Computed values

compound	symmetry	system	functional	remark	result
GaAlN₂	P3m1	ε_biax = +3% in the (0001) plane	PBE+D3(BJ)	-	calculated minimum direct energy gap 2.193 eV
Sc3TaO7	C2221	-	MACE-MPA-0 (machine-learned potential)	without LO-TO splitting	highest optical phonon frequency at Γ 921 cm⁻¹